{"formula": "the gas-phase dissociative ionization e⁻ + TiCp(OH)3 → TiCp(OH)2⁺ + OH + 2 e⁻", "xc": "PBE0-D3(BJ)//ωB97X-D3(BJ)", "remark": "not checked against measurements", "thermodynamic threshold (T = 0 K) [eV]": 10.60}
{"formula": "gas-phase reaction e + Ge(SiH₃) → SiH₃⁺ + Ge + 2e", "xc": "B2GP-PLYP-D3(BJ)//ωB97X-D3(BJ)", "remark": "not checked against measurements; an atom's spin-orbit lowering may be too small", "thermodynamic threshold (T = 0 K) [eV]": 10.36}
{"formula": "gas-phase ion-pair formation e⁻ + InMe(NH2) → InMe⁺ + NH2⁻ + e⁻", "xc": "CCSD(T)//ωB97X-D3(BJ)", "remark": "not checked against measurements", "thermodynamic threshold (T = 0 K) [eV]": 8.29}
{"formula": "gas-phase dissociative ionization e⁻ + MoCpBr2 → MoBr2⁺ + Cp + 2 e⁻", "xc": "ωB97M-V//ωB97X-D3(BJ)", "remark": "not checked against measurements", "thermodynamic threshold (T = 0 K) [eV]": 12.39}
{"formula": "the gas-phase ion-pair formation e⁻ + Ru(cod) → Ru⁻ + cod⁺ + e⁻", "case": "cod: 1,5-cyclooctadiene", "xc": "PBE0-D3(BJ)//ωB97X-D3(BJ)", "remark": "not checked against measurements; an atom's spin-orbit lowering may be too small", "thermodynamic threshold (T = 0 K) [eV]": 10.56}
{"formula": "gas-phase dissociative electron attachment e⁻ + CH3C≡CH → CH2C≡CH⁻ + H", "case": "parent molecule: propyne", "xc": "CCSD(T)//ωB97X-D3(BJ)", "remark": "not checked against measurements", "thermodynamic threshold (T = 0 K) [eV]": 2.98}
{"formula": "electron-impact ion-pair formation from gas-phase ZrH₂Cl giving ZrH₂⁺ and Cl⁻", "xc": "B2GP-PLYP-D3(BJ)//ωB97X-D3(BJ)", "remark": "not checked against measurements; a structure keeps a stray imaginary mode", "thermodynamic threshold (T = 0 K) [eV]": 8.84}
{"formula": "ionizing electron–RuBr(CO)₂ collision producing RuBr(CO) + CO⁺ + 2e in the gas phase", "xc": "r2SCAN-D4//ωB97X-D3(BJ)", "remark": "not checked against measurements; a ground state's spin is unsure", "thermodynamic threshold (T = 0 K) [eV]": 16.39}
{"formula": "reaction SiCl(NCO)(g) + e⁻ → SiCl(g) + NCO⁻(g)", "xc": "CCSD(T)//ωB97X-D3(BJ)", "remark": "not checked against measurements", "thermodynamic threshold (T = 0 K) [eV]": 1.14}
{"formula": "the gas-phase dissociative electron attachment e⁻ + Hacac → CH3CCHC(O)CH3⁻ + OH", "case": "parent molecule: acetylacetone (enol)", "xc": "ωB97M-V//ωB97X-D3(BJ)", "remark": "not checked against measurements", "thermodynamic threshold (T = 0 K) [eV]": 3.68}
{"formula": "gas-phase dissociative electron attachment e⁻ + SiEt(OMe)2 → SiEt(OMe) + OCH3⁻", "xc": "ωB97M-V//ωB97X-D3(BJ)", "remark": "not checked against measurements", "thermodynamic threshold (T = 0 K) [eV]": 1.71}
{"formula": "dissociative electron attachment to gas-phase MoO₂Br yielding Br⁻ and MoO₂", "xc": "B2GP-PLYP-D3(BJ)//ωB97X-D3(BJ)", "remark": "not checked against measurements", "thermodynamic threshold (T = 0 K) [eV]": 0.83}